Relaxed structures from a DFT study of one CH4 molecule in amorphous As2Se3

They can include metastable forms, forms that only their symmetry keeps from distorting, and reference structures, such as a clean host or a free molecule. Many lattices were held, and may come from another functional. Learned potentials proposed many of the starting structures, and made any amorphous part.

A cell of the film with one added CH4 (42 As, 1 C, 4 H and 63 Se atoms), relaxed in r2SCAN+rVV10:
110
Lattice="14.1079 -0.1771 -0.0477 -0.1862 14.6482 0.2747 -0.0532 0.2652 14.6009" pbc="T T T"
As 3.102 4.824 0.09
As 2.918 11.769 0.386
As 9.719 6.135 0.807
Se 4.504 10.007 0.829
As 10.346 12.592 1.036
Se 0.267 6.03 1.149
Se 2.444 6.931 1.099
Se 8.281 0.714 1.246
Se 2.397 0.575 1.348
As 12.216 0.756 1.336
As 4.566 1.694 1.514
Se 12.182 11.188 1.704
Se 10.456 8.165 1.854
Se 6.452 6.391 2.001
As -0.069 12.942 2.003
Se 3.997 3.985 2.131
Se 1.447 11.038 2.168
Se 5.274 13.329 2.213
Se 8.451 11.64 2.321
As 10.183 1.605 2.539
Se 13.341 2.397 2.719
As 7.104 8.392 3.18
As 7.548 13.835 3.26
As 12.065 7.442 3.547
As 7.682 5.094 3.71
Se 11.136 5.224 3.672
As 0.895 1.199 3.882
Se 4.937 9.416 3.88
As 3.95 13.464 4.199
Se 13.867 13.449 4.282
Se 10.106 14.458 4.354
Se 4.119 1.246 4.474
Se 3.197 6.783 4.585
As 1.861 4.769 4.931
As 6.481 1.69 5.063
Se 7.61 7.058 5.12
Se -0.134 10.422 5.211
Se 6.122 4.086 5.259
Se 10.959 8.681 5.315
As 12.222 4.455 5.704
Se 5.66 12.814 5.769
Se 0.032 6.103 5.883
Se 9.503 2.58 5.98
As 2.161 10.544 5.995
Se 0.091 1.854 6.096
Se 5.27 9.25 6.176
As 13.002 8.628 6.628
As 3.829 7.377 6.846
As 10.929 0.864 6.858
Se 3.011 4.092 6.908
As 2.149 1.848 7.32
Se 10.94 5.723 7.329
As 10.995 11.581 7.445
Se 6.408 1.296 7.453
Se 1.796 12.412 7.523
As 4.594 14.137 7.497
Se 8.663 10.845 7.622
Se 2.051 8.845 7.686
As 9.659 3.832 8.091
Se 9.114 14.208 8.376
Se 12.177 9.833 8.559
Se 6.595 8.328 8.734
As 9.007 8.721 8.681
As 13.872 4.064 8.848
Se 11.353 2.319 8.897
Se 5.244 12.633 9.277
Se 12.805 14.083 9.358
Se 1.226 2.35 9.472
Se 1.221 6.14 9.525
As 10.717 12.812 9.545
As 2.963 11.818 9.556
Se 6.121 4.367 10.334
Se 3.984 7.412 10.517
Se 2.149 13.915 10.505
Se 9.361 5.898 10.585
Se 6.611 0.825 10.833
Se 9.124 9.622 10.924
Se 12.785 4.292 10.997
As -0.007 12.942 10.96
As 6.272 8.072 11.076
As 8.67 2.049 11.237
H 12.608 10.01 11.448
As 4.13 5.177 11.465
As 0.692 5.653 11.809
As 7.572 13.452 11.761
As 10.207 7.699 12.011
Se 5.668 10.249 11.971
As 13.337 1.322 12.142
As 7.543 5.301 12.071
Se -0.061 7.869 12.193
H 11.87 11.443 12.212
C 12.374 10.493 12.397
Se 9.475 14.73 12.504
Se 1.314 2.535 12.851
H 11.708 9.858 12.986
H 13.287 10.664 12.97
Se 2.036 10.783 13.049
Se 13.591 13.69 13.132
Se 8.313 3.345 13.261
As 3.844 9.2 13.282
As 2.674 0.686 13.502
Se 4.641 2.073 13.646
Se 5.096 5.851 13.597
Se 8.531 7.772 13.746
Se 9.573 11.552 13.716
Se 6.283 13.267 13.839
Se 11.848 2.167 13.875
Se 11.602 5.718 14.092
As 13.049 7.642 14.333
As 7.3 11.239 14.603

A cell of the film with one added CH4 (42 As, 1 C, 4 H and 63 Se atoms), relaxed in r2SCAN+rVV10:
110
Lattice="14.1079 -0.1771 -0.0477 -0.1862 14.6482 0.2747 -0.0532 0.2652 14.6009" pbc="T T T"
As 3.051 11.656 0.422
Se 4.711 9.903 0.603
As 10.732 12.626 0.643
Se 0.127 6.198 1.05
As 9.717 6.165 0.965
Se 2.37 6.954 1.086
Se 8.512 0.715 1.317
Se 2.58 0.384 1.409
As 4.613 1.734 1.403
As 12.364 0.736 1.485
Se 12.356 11.194 1.703
Se 8.768 11.591 1.747
Se 6.225 6.186 1.909
Se 10.523 8.171 2.007
As 0.16 12.89 2.019
Se 3.739 3.908 2.051
Se 5.504 13.285 2.08
Se 1.669 11.005 2.319
Se 13.56 2.436 2.711
As 10.354 1.539 2.751
As 6.936 8.271 2.871
As 7.742 13.591 3.024
As 7.605 5.027 3.579
As 12.125 7.387 3.697
Se 4.828 9.345 3.689
Se 11.159 5.186 3.783
As 1.063 1.222 3.922
H 8.998 9.953 3.985
As 4.18 13.422 4.114
H 7.465 10.846 4.239
Se -0.097 13.643 4.318
Se 4.261 1.197 4.359
Se 3.103 6.759 4.57
Se 10.229 14.435 4.612
C 8.421 10.557 4.685
Se 7.648 7.085 4.843
H 8.994 11.451 4.946
As 6.583 1.699 5.044
As 1.815 4.746 5.035
Se 6.112 4.07 5.208
Se 13.936 10.252 5.282
Se 11.045 8.557 5.535
H 8.226 9.989 5.593
Se 5.876 12.888 5.734
As 12.183 4.44 5.856
Se 0.009 6.074 6.038
Se 5.255 9.252 5.978
As 2.148 10.638 6.019
Se 0.164 1.834 6.125
Se 9.462 2.658 6.066
As 10.938 0.905 6.759
As 3.847 7.419 6.776
As 13.088 8.638 6.833
Se 3.078 4.083 6.94
Se 6.371 1.341 7.434
As 4.605 14.168 7.388
As 2.157 1.887 7.456
Se 10.896 5.73 7.457
Se 1.743 12.496 7.548
As 10.932 11.536 7.572
Se 2.167 8.945 7.721
Se 8.575 10.999 8.063
As 9.636 3.819 8.235
Se 9.146 14.222 8.278
Se 6.557 8.254 8.643
Se 12.141 9.84 8.739
As 8.935 8.762 8.839
As 13.651 4.051 8.917
Se 11.279 2.308 9.059
Se 5.162 12.765 9.275
Se 0.94 6.259 9.419
Se 12.801 14.127 9.436
Se 1.133 2.437 9.541
As 2.906 11.859 9.559
As 10.705 12.888 9.584
Se 6.154 4.408 10.345
Se 3.804 7.224 10.348
Se 2.019 13.861 10.638
Se 6.666 1.013 10.762
Se 9.329 5.955 10.756
As 6.038 7.996 10.952
As -0.158 12.869 11.028
Se 12.765 4.287 11.149
Se 8.901 9.605 11.096
As 8.69 2.242 11.309
As 4.032 5.035 11.368
As 7.686 13.63 11.477
As 0.603 5.868 11.744
Se 5.322 10.188 11.67
Se 13.756 7.864 12.028
Se 9.737 0.222 12.111
As 7.458 5.36 12.173
As 10.088 7.789 12.205
As 13.175 1.274 12.271
Se 1.172 2.439 12.993
As 3.689 9.139 13.17
Se 1.856 10.725 13.233
Se 13.39 13.596 13.209
Se 10.045 11.589 13.28
Se 8.205 3.403 13.393
As 2.571 0.586 13.533
Se 4.537 1.973 13.53
Se 4.896 5.777 13.515
Se 6.526 13.243 13.577
Se 8.423 7.762 13.945
Se 11.767 2.137 14.066
As 7.719 11.242 14.105
Se 11.535 5.804 14.155
As 12.883 7.828 14.265
As 2.823 5.104 14.622

A cell of the film with one added CH4 (42 As, 1 C, 4 H and 63 Se atoms), relaxed in r2SCAN+rVV10:
110
Lattice="14.1079 -0.1771 -0.0477 -0.1862 14.6482 0.2747 -0.0532 0.2652 14.6009" pbc="T T T"
As 2.929 11.689 0.466
Se 4.469 9.831 0.646
As 9.48 6.323 0.674
Se -0.012 5.878 0.942
As 10.659 12.66 0.92
Se 2.179 6.733 1.149
Se 8.44 0.788 1.177
Se 2.512 0.577 1.311
As 12.344 0.902 1.314
As 4.682 1.689 1.329
Se 6.232 6.516 1.77
Se 10.329 8.284 1.789
Se 12.352 11.209 1.78
Se 4.091 3.967 1.97
Se 8.695 11.704 2.103
As 0.1 12.966 2.072
Se 5.456 13.306 2.095
Se 1.617 11.114 2.415
As 10.297 1.682 2.534
Se 13.484 2.518 2.708
As 6.926 8.556 2.863
As 7.688 13.834 3.104
As 7.582 5.271 3.426
As 11.993 7.494 3.403
Se 11.053 5.289 3.6
Se 4.78 9.548 3.591
As 1.026 1.298 3.871
As 4.155 13.482 4.116
Se 4.257 1.288 4.3
Se 10.239 14.527 4.334
Se 3.24 6.864 4.403
Se -0.151 13.743 4.356
Se 7.519 7.258 4.81
As 6.591 1.851 4.915
As 1.942 4.858 4.879
Se 6.145 4.231 5.067
Se 10.916 8.689 5.209
Se 13.884 10.386 5.382
As 12.245 4.537 5.595
Se 5.856 12.977 5.742
Se 0.054 6.193 5.751
Se 9.568 2.704 5.88
Se 5.332 9.449 5.884
As 2.167 10.582 5.926
Se 0.198 1.942 6.076
As 4.077 7.485 6.603
As 12.857 8.618 6.635
As 10.991 0.938 6.677
Se 3.077 4.278 6.891
Se 6.448 1.556 7.309
As 2.214 2.038 7.349
Se 11.013 5.755 7.308
As 4.645 14.408 7.342
Se 8.445 11.104 7.422
As 10.837 11.545 7.366
Se 2.012 12.567 7.375
Se 2.256 8.806 7.528
As 9.681 3.872 8.033
Se 9.137 14.279 8.101
Se 11.621 9.609 8.5
As 8.453 9.027 8.608
Se 6.013 9.297 8.692
As 13.632 4.066 8.764
Se 11.273 2.286 8.88
H 0.531 10.708 9.078
Se 0.845 6.273 9.348
Se 12.776 14.004 9.297
Se 1.145 2.488 9.432
As 10.624 12.868 9.424
Se 5.19 13.261 9.385
H 0.241 8.993 9.469
As 3.095 12.02 9.462
C 0.501 9.969 9.884
Se 6.092 4.51 10.231
Se 3.631 7.248 10.227
H 1.471 9.895 10.383
Se 9.208 6.198 10.521
H 13.843 10.076 10.554
Se 1.98 13.885 10.587
Se 6.987 1.202 10.749
As 5.788 8.174 10.797
Se 8.785 9.944 10.848
Se 12.647 4.289 10.964
As -0.198 12.926 11.09
As 3.978 5.098 11.296
As 8.977 2.424 11.415
As 7.897 13.785 11.613
As 0.521 5.778 11.659
As 9.96 8.069 11.925
Se 5.09 10.166 11.922
As 7.403 5.545 12
As 13.246 1.391 12.13
Se 13.802 7.79 12.121
Se 9.875 0.381 12.351
Se 1.281 2.518 12.792
As 3.36 9.099 13.241
Se 13.415 13.758 13.21
As 2.613 0.657 13.445
Se 8.213 3.697 13.358
Se 4.831 5.949 13.407
Se 1.594 10.771 13.364
Se 4.607 2.014 13.453
Se 9.945 11.693 13.512
Se 6.534 13.331 13.621
Se 8.284 8.034 13.666
Se 11.946 2.427 13.916
Se 11.299 5.91 13.892
As 12.866 7.698 14.304
As 7.658 11.374 14.369
As 2.92 5.01 14.618

A cell of the film with one added CH4 (42 As, 1 C, 4 H and 63 Se atoms), relaxed in r2SCAN+rVV10:
110
Lattice="14.1079 -0.1771 -0.0477 -0.1862 14.6482 0.2747 -0.0532 0.2652 14.6009" pbc="T T T"
As 2.879 4.672 0.191
As 7.889 10.88 0.237
Se 4.683 9.331 0.573
As 3.483 11.428 0.566
Se -0.002 6.043 1
As 9.697 6.265 0.972
As 10.928 12.474 0.993
As 12.47 0.746 1.238
Se 2.875 0.171 1.34
Se 2.25 6.743 1.256
As 4.835 1.625 1.477
Se 8.575 0.692 1.573
Se 12.678 11.029 1.76
As 0.49 12.734 1.844
Se 6.228 6.267 2.042
Se 10.651 8.229 1.962
Se 13.88 2.46 2.142
Se 3.893 3.767 2.171
Se 1.918 10.847 2.351
Se 9.085 11.599 2.434
Se 5.826 13.156 2.49
As 10.581 1.649 2.634
As 7.103 8.314 2.996
As 8.044 13.688 3.497
As 1.258 1.328 3.563
As 7.633 5.007 3.607
As 12.229 7.369 3.637
Se 11.235 5.162 3.683
Se 5.093 9.429 3.907
Se 0.135 13.745 3.999
Se 10.841 -0.029 4.271
As 4.401 13.273 4.425
Se 4.286 1.056 4.482
Se 3.094 6.83 4.597
As 1.722 4.825 4.913
Se 7.914 7.05 4.876
As 6.547 1.729 5.296
Se 6.126 4.122 5.284
Se 0.044 10.263 5.281
Se 11.117 8.579 5.431
Se 0.051 2.083 5.597
As 12.073 4.472 5.845
Se 9.412 2.645 5.971
As 2.363 10.32 5.999
Se -0.064 6.074 6.071
Se 5.443 9.075 6.184
H 13.525 12.614 6.192
Se 6.015 12.96 6.179
Se 2.974 4.002 6.774
As 3.912 7.251 6.824
As 13.106 8.622 6.82
As 10.889 1.011 6.925
H 12.265 13.62 6.93
C 13.248 13.173 7.081
As 1.859 1.879 7.165
Se 2.168 12.366 7.306
H -0.141 14.146 7.324
Se 10.682 5.796 7.36
As 10.744 11.402 7.477
Se 8.46 10.56 7.613
As 4.562 14.304 7.642
Se 6.175 1.606 7.685
Se 2.252 8.769 7.814
H 13.238 12.494 7.933
Se 8.954 14.169 8.015
As 9.316 3.927 8.073
Se 6.625 7.765 8.668
Se 12.065 9.817 8.69
As 13.412 4.084 8.836
As 8.925 8.557 8.845
Se 10.839 2.414 9.13
Se 0.721 2.302 9.22
Se 0.89 6.091 9.366
As 10.173 12.699 9.503
As 2.799 11.901 9.579
Se 4.901 13.165 9.746
Se 12.062 14.171 9.934
Se 3.839 6.827 10.305
Se 1.535 13.82 10.406
Se 6.267 4.165 10.633
Se 9.3 5.836 10.939
As 5.999 7.747 10.973
Se 8.753 9.581 11.029
As 13.543 12.615 11.025
Se 6.996 0.861 11.09
Se 12.703 4.211 11.145
As 4.082 4.767 11.533
Se 5.122 9.938 11.478
As 0.591 5.718 11.71
As 8.929 2.124 11.844
Se 13.824 7.761 12.004
As 7.898 13.446 11.957
As 13.418 1.214 12.198
As 10.015 7.825 12.185
As 7.475 5.26 12.434
Se 1.424 2.341 12.954
As 3.503 9.033 13.034
Se 9.67 14.715 12.97
Se 2.167 11.054 13.184
Se 13.469 13.568 13.279
As 2.854 0.505 13.473
Se 4.803 1.917 13.615
Se 4.806 5.776 13.628
Se 10.029 11.409 13.733
Se 11.934 2.235 13.838
Se 8.189 3.399 13.831
Se 8.379 7.861 13.95
Se 6.595 12.978 14.01
Se 11.433 5.826 14.098
As 12.9 7.775 14.219

A cell of the film with one added CH4 (42 As, 1 C, 4 H and 63 Se atoms), relaxed in r2SCAN+rVV10:
110
Lattice="14.5359 -0.3876 0.4641 -0.3827 14.5631 0.4318 0.491 0.4593 14.5734" pbc="T T T"
Se 4.663 6.042 0.389
As 1.619 10.497 0.515
Se 1.287 1.621 0.696
As 11.548 2.202 0.722
As 2.358 14.264 0.827
As 7.233 1.18 1.147
Se 1.489 8.161 1.175
Se 11.373 6.817 1.531
As 6.484 12.101 1.536
Se 8.739 12.989 1.46
Se 5.84 2.955 2.016
As 5.9 8.652 2.111
As 12.671 8.709 2.334
As 9.143 3.861 2.43
Se 1.943 4.864 2.356
As 12.896 5.116 2.377
Se 3.096 11.133 2.374
Se 10.771 10.198 2.628
Se 5.471 14.026 2.622
As 4.243 5.548 2.712
Se 7.655 7.076 2.66
As 2.171 2.429 2.769
As 12.602 11.815 2.861
Se 8.782 1.525 2.967
Se 6.641 10.567 3.422
Se 11.349 3.631 3.49
Se 4.11 7.839 3.546
Se 11.697 13.873 3.647
As 1.328 10.877 3.997
Se 0.182 2.289 4.109
Se 0.702 13.184 4.465
Se 13.348 8.206 4.595
As 6.945 6.588 4.927
As 1.127 4.143 5.378
As 11.353 7.103 5.403
Se 8.666 5.022 5.564
Se 10.24 0.29 5.732
Se 9.286 11.528 5.717
Se 8.062 8.563 5.777
As 4.929 12.565 5.771
Se 3.265 3.04 5.928
Se 2.77 10.352 5.874
Se 6.787 14.135 5.87
As 12.154 13.999 6.02
Se 12.463 5.06 6.141
Se 1.14 7.179 6.47
As 11.544 11.627 6.503
As 1.23 13.644 6.741
Se 3.542 14.201 6.909
Se 10.074 2.246 6.98
Se 4.546 6.118 7.061
As 7.957 12.694 7.395
Se 5.979 11.232 7.536
Se 11.216 8.127 7.588
As 1.682 11.424 7.711
Se 8.305 5.539 7.823
Se 14.138 9.862 7.841
Se 14.662 3.401 7.999
As 13.783 5.661 8.038
As 8.822 7.942 7.957
Se 5.653 2.449 8.083
As 3.324 3.215 8.342
As 2.538 6.658 8.326
As 5.704 7.417 8.746
Se 11.288 12.21 8.816
Se 3.631 8.764 8.939
Se 1.92 1.272 9.001
As 9.848 1.086 9.086
As 12.81 10.494 9.725
Se 12.128 1.582 9.773
Se 6.309 14.119 9.861
As 7.781 10.942 10.221
As 6.38 1.788 10.281
Se 5.416 5.563 10.253
Se 8.661 2.723 10.377
H 11.949 6.364 10.775
Se 14.323 11.973 10.941
As 1.753 9.583 11.009
As 0.897 2.169 11.05
Se 14.358 3.948 11.246
H 13.502 7.117 11.23
Se 9.837 10.181 11.276
Se 8.88 6.549 11.406
As 12.058 3.209 11.529
C 12.458 6.975 11.525
Se 6.464 9.354 11.55
H 11.972 7.952 11.585
Se 3.363 11.368 11.584
As 3.85 0.863 11.683
As 7.019 12.822 11.782
Se 2.935 3.122 11.871
Se 12.495 13.073 11.939
Se 2.623 7.649 12.089
As 6.627 6.209 12.211
Se 9.101 13.899 12.346
H 12.413 6.486 12.502
As 8.53 8.635 12.617
Se 6.849 3.952 12.966
Se 12.308 1.51 13.203
Se 14.635 9.475 13.305
Se 1.695 14.218 13.33
Se 5.211 0.859 13.696
Se 4.086 10.732 13.689
As 0.864 7.788 13.78
As 11.979 11.703 13.891
As 9.481 12.177 13.991
As 5.057 4.067 14.595
Se 10.21 4.137 14.678
Se 13.822 4.247 14.981
Se 13.053 13.342 15.268

A cell of the film with one added CH4 (42 As, 1 C, 4 H and 63 Se atoms), relaxed in r2SCAN+rVV10:
110
Lattice="14.5359 -0.3876 0.4641 -0.3827 14.5631 0.4318 0.491 0.4593 14.5734" pbc="T T T"
Se 4.624 5.955 0.413
As 11.53 2.167 0.48
Se 1.284 1.677 0.647
As 1.711 10.569 0.552
As 2.272 14.254 0.818
As 7.271 1.124 1.191
Se 1.631 8.234 1.211
Se 8.745 12.945 1.333
As 6.498 12.035 1.459
Se 5.87 2.894 2.058
Se 11.221 6.596 2.149
As 5.934 8.573 2.066
As 12.654 8.543 2.41
Se 10.792 10.125 2.386
Se 3.185 11.163 2.438
Se 1.909 4.887 2.476
As 12.934 4.901 2.518
As 9.245 3.686 2.583
Se 7.681 6.989 2.607
Se 5.489 13.941 2.587
As 12.537 11.836 2.73
As 2.122 2.432 2.76
As 4.241 5.498 2.75
Se 8.735 1.377 3.097
Se 6.751 10.491 3.328
Se 11.492 3.177 3.388
Se 4.194 7.794 3.58
Se 11.506 13.744 3.716
Se 0.095 2.224 4.035
As 1.345 10.821 3.955
Se 0.563 13.068 4.46
Se 13.247 8.538 4.755
As 6.989 6.444 4.87
As 0.974 4.05 5.408
Se 8.806 4.979 5.473
As 11.282 7.313 5.489
As 4.934 12.421 5.679
Se 7.997 8.467 5.755
Se 9.296 11.377 5.777
Se 2.702 10.281 5.886
Se 6.806 13.963 5.866
Se 3.092 2.933 5.965
Se 12.376 5.2 6.028
Se 10.279 0.16 6.127
As 12.127 13.834 6.058
Se 1.086 7.063 6.433
As 11.544 11.475 6.609
As 1.227 13.616 6.682
Se 3.551 14.13 6.721
Se 10.581 2.293 7.032
Se 4.493 6.072 7.001
As 7.886 12.476 7.434
Se 5.885 11.072 7.493
Se 8.34 5.433 7.737
Se 11.131 8.155 7.748
As 1.68 11.425 7.718
Se 14.403 3.306 7.972
As 13.67 5.615 7.995
As 8.713 7.856 7.959
Se 14.156 9.788 7.993
Se 5.475 2.365 8.067
As 2.499 6.585 8.287
As 3.176 3.143 8.374
As 5.647 7.348 8.706
Se 3.591 8.714 8.892
Se 11.295 12.152 8.897
Se 1.729 1.257 9.08
As 10.488 1.91 9.419
Se 6.396 14.065 9.733
Se 11.306 4.148 9.752
As 12.829 10.487 9.857
As 6.301 1.67 10.214
Se 5.331 5.484 10.19
As 7.684 10.822 10.168
Se 8.414 2.891 10.267
Se 0.33 4.661 10.777
As 1.844 9.647 11.034
Se 14.352 12.055 10.951
As 0.97 2.351 11.147
Se 9.751 10.065 11.186
Se 8.753 6.469 11.374
Se 6.371 9.286 11.549
Se 3.458 11.435 11.592
As 3.854 0.688 11.656
As 6.988 12.779 11.676
Se 3.189 3.037 11.768
As 12.518 4.264 11.879
Se 12.538 13.237 11.86
H 11.792 7.754 12.024
Se 2.732 7.722 12.11
As 6.51 6.108 12.18
Se 9.118 13.781 12.171
As 8.447 8.557 12.585
Se 12.183 2.051 12.672
Se 6.739 3.845 12.936
Se 0.234 9.941 12.901
C 11.74 7.636 13.111
Se 1.586 14.25 13.332
H 10.913 6.978 13.385
H 12.668 7.185 13.471
H 11.619 8.615 13.583
Se 5.181 0.686 13.697
Se 4.164 10.817 13.708
As 1 7.861 13.829
As 12.028 11.841 13.783
As 9.5 12.122 13.868
As 5.035 3.977 14.658
Se 10.083 4.048 14.77
Se 13.78 4.277 14.937
Se 12.859 13.541 15.241

A cell of the film with one added CH4 (42 As, 1 C, 4 H and 63 Se atoms), relaxed in r2SCAN+rVV10:
110
Lattice="14.5359 -0.3876 0.4641 -0.3827 14.5631 0.4318 0.491 0.4593 14.5734" pbc="T T T"
As 1.503 10.431 0.391
Se 1.179 1.662 0.592
As 11.453 2.19 0.649
As 2.242 14.287 0.756
As 7.162 1.162 1.095
Se 1.415 8.11 1.097
Se 11.348 6.867 1.421
Se 8.732 12.969 1.436
As 6.464 12.094 1.483
Se 5.762 2.929 1.968
As 5.838 8.671 2.045
Se 2.967 11.133 2.234
Se 1.844 4.921 2.289
As 12.828 5.124 2.261
As 12.657 8.734 2.272
As 9.054 3.853 2.356
As 4.159 5.553 2.636
Se 7.623 7.117 2.578
Se 10.78 10.24 2.626
Se 5.455 13.987 2.596
As 2.071 2.481 2.651
Se 8.702 1.521 2.918
As 12.625 11.845 2.855
Se 11.278 3.648 3.387
Se 6.467 10.591 3.401
Se 4.06 7.844 3.478
Se 11.728 13.915 3.628
Se 0.085 2.348 3.993
As 1.309 11.032 3.974
Se 13.339 8.162 4.508
Se 1.188 13.409 4.484
As 6.895 6.58 4.821
As 11.324 7.076 5.304
As 1.179 4.011 5.38
Se 8.646 5.033 5.43
Se 9.181 11.602 5.626
Se 10.201 0.332 5.673
Se 7.963 8.55 5.741
Se 2.73 10.262 5.791
Se 3.106 2.592 5.99
Se 12.429 5.03 6.027
As 4.786 12.696 6.036
As 12.103 14.023 6.019
Se 6.65 14.257 6.038
Se 1.079 7.125 6.411
As 11.437 11.648 6.426
Se 10.03 2.276 6.942
As 1.123 13.503 6.87
Se 4.444 5.961 6.955
As 7.94 12.74 7.38
Se 11.127 8.069 7.508
Se 5.997 11.223 7.542
As 1.535 11.198 7.635
Se 8.254 5.455 7.701
Se 13.94 9.721 7.684
Se 3.373 13.852 7.652
Se 14.576 3.327 7.932
As 8.745 7.861 7.892
As 13.723 5.602 7.953
Se 5.543 2.304 8.137
As 3.212 3.064 8.349
As 2.481 6.578 8.253
As 5.656 7.266 8.6
Se 3.621 8.662 8.829
Se 11.189 12.137 8.761
As 9.764 1.054 9.009
Se 1.774 1.176 9.143
As 12.695 10.37 9.613
Se 12.049 1.431 9.741
Se 6.248 14.022 9.927
Se 5.38 5.438 10.142
As 7.798 10.905 10.155
As 6.333 1.702 10.332
Se 8.61 2.674 10.347
H 11.822 6.333 10.61
Se 14.278 11.802 10.823
As 1.696 9.462 10.915
As 0.783 2.194 11.143
H 13.378 7.052 11.105
Se 14.219 3.931 11.178
Se 6.389 9.292 11.347
Se 9.797 10.087 11.277
As 11.934 3.136 11.423
Se 8.799 6.486 11.36
C 12.333 6.904 11.389
H 11.854 7.881 11.495
Se 3.242 11.3 11.493
As 3.776 0.92 11.628
Se 2.859 3.187 11.821
As 7.031 12.703 11.797
Se 12.553 13.005 11.889
Se 2.621 7.56 12.018
As 6.531 6.15 12.11
H 12.284 6.372 12.344
Se 9.098 13.818 12.306
As 8.389 8.573 12.541
Se 6.77 3.918 12.925
Se 12.182 1.473 13.137
Se 14.555 9.304 13.186
Se 1.629 14.231 13.236
Se 3.987 10.666 13.591
Se 5.115 0.877 13.671
As 0.853 7.659 13.698
As 12.03 11.701 13.884
As 9.519 12.136 13.984
As 4.977 4.044 14.547
Se 10.094 4.095 14.601
Se 13.698 4.258 14.849
Se 5.112 6.484 14.896
Se 13.078 13.37 15.255

A cell of the film with one added CH4 (42 As, 1 C, 4 H and 63 Se atoms), relaxed in r2SCAN+rVV10:
110
Lattice="14.5359 -0.3876 0.4641 -0.3827 14.5631 0.4318 0.491 0.4593 14.5734" pbc="T T T"
As 11.525 2.099 0.455
Se 4.572 5.956 0.454
As 1.498 10.389 0.494
Se 1.263 1.563 0.695
As 2.305 14.187 0.793
As 7.22 1.117 1.234
Se 1.463 8.058 1.176
Se 11.367 6.72 1.553
As 6.389 12.052 1.58
Se 8.671 12.87 1.572
Se 5.875 2.931 2.089
As 5.799 8.59 2.101
As 12.915 5.011 2.338
As 12.683 8.656 2.27
Se 2.969 11.073 2.326
Se 1.873 4.764 2.398
As 9.205 3.746 2.455
Se 7.634 7.067 2.551
Se 10.783 10.145 2.622
Se 5.397 13.988 2.672
As 2.119 2.326 2.801
As 4.168 5.464 2.782
As 12.549 11.859 2.833
Se 8.755 1.443 3.074
Se 11.445 3.383 3.358
Se 6.462 10.504 3.457
Se 4.085 7.757 3.611
Se 11.555 13.82 3.753
As 1.258 10.891 4.017
Se 0.149 2.175 4.179
Se 13.379 8.189 4.524
Se 0.736 13.228 4.479
As 6.988 6.473 4.814
As 11.373 7.07 5.279
As 1.068 4.112 5.364
Se 8.77 4.964 5.422
Se 9.2 11.481 5.625
Se 8.034 8.485 5.672
As 4.847 12.575 5.793
Se 3.275 3.141 5.872
Se 2.729 10.342 5.865
Se 6.761 14.08 5.917
Se 12.507 5.052 6.032
As 12.094 13.849 6.117
Se 10.258 0.215 6.18
Se 1.218 7.126 6.327
As 11.439 11.455 6.48
As 1.182 13.608 6.792
Se 4.638 6.159 7.022
Se 3.493 14.153 7.048
Se 10.49 2.334 7.137
As 7.861 12.511 7.366
Se 11.197 8.065 7.469
Se 5.866 11.112 7.471
Se 8.348 5.459 7.679
Se 14.078 9.788 7.747
As 1.602 11.359 7.713
As 8.806 7.862 7.844
As 13.802 5.716 7.937
Se 5.66 2.423 7.953
Se 14.648 3.461 8.022
H 13.277 0.96 8.051
As 2.578 6.634 8.22
As 3.4 3.276 8.293
As 5.719 7.464 8.75
Se 11.074 11.79 8.826
Se 3.619 8.752 8.918
C 13.148 0.389 8.973
Se 1.976 1.381 8.961
H 13.514 14.16 9.45
H 11.771 14.501 9.428
As 10.36 2.056 9.577
Se 7.266 14.448 9.637
As 12.703 10.15 9.676
H 13.273 1.061 9.827
Se 11.431 4.221 9.792
As 6.465 1.792 10.126
Se 5.426 5.561 10.195
As 7.881 10.867 10.173
Se 8.4 3.247 10.31
Se 0.426 4.691 10.794
As 1.111 2.379 11.039
As 1.688 9.373 11.003
Se 14.139 11.658 10.984
Se 9.79 10.087 11.441
Se 6.37 9.498 11.541
As 7.155 12.959 11.509
Se 8.752 6.612 11.573
Se 3.111 11.305 11.581
As 3.937 0.673 11.65
Se 3.299 3.03 11.771
As 12.618 4.261 11.929
Se 12.325 12.832 11.929
Se 2.776 7.578 12.114
As 6.485 6.155 12.263
Se 9.178 13.798 12.491
Se 12.287 2.006 12.659
As 8.311 8.678 12.758
Se 6.691 3.878 12.981
Se 14.491 9.052 13.248
Se 1.635 14.26 13.277
Se 5.224 0.672 13.716
Se 3.959 10.734 13.655
As 0.994 7.52 13.778
As 11.92 11.611 13.991
As 9.409 12.039 14.111
As 4.99 3.985 14.707
Se 10.137 4.038 14.665
Se 13.84 4.142 14.935
Se 12.888 13.404 15.247
